Simulation summary

V2S3 (P-1) by GGA-PBEsol => density of states within about 0.4 eV of the Fermi energy 0.604 states/eV per atom, DOS spin polarization near EF 15.54 %, largest single-site spin moment (m_max) 1.409 μ_B
Zn₄CaSi₃ (No. 123) by HSE03 => density of states within about 0.4 eV of the Fermi energy 0.157 states/eV per atom
V (vanadium) (No. 229), substitutional Ni dopant, 1/32 substitution by r²SCAN => density of states within about 0.4 eV of the Fermi energy 1.476 states/eV per atom
VTa₅CN₅ (No. 156), neutral C-on-N antisite (site 1 of 5), 48 atoms per supercell by r²SCAN => density of states within about 0.4 eV of the Fermi energy 0.343 states/eV per atom
InAlW₂O₈ (No. 47) by LAK => density of states within about 0.4 eV of the Fermi energy 0.270 states/eV per atom
Pt9AgCu2 (P4/mmm), neutral Ag-on-Pt antisite (site 4 of 4), 48-atom cell by r²SCAN => density of states within about 0.4 eV of the Fermi energy 0.786 states/eV per atom
NbS (niobium monosulfide) (No. 164), substitutional Ag on the Nb site, 1/18 substitution by r²SCAN => density of states within about 0.4 eV of the Fermi energy 0.542 states/eV per atom
GaNi₃LaB (No. 162), neutral Ni-on-Ga antisite, 36 atoms per supercell by r²SCAN => density of states within about 0.4 eV of the Fermi energy 0.549 states/eV per atom